| Formula | Space group | Functional | Mean distance from O to its 5 nearest neighbours [Å] |
|---|---|---|---|
| Nb3CON | Imm2 | r²SCAN | 2.172 |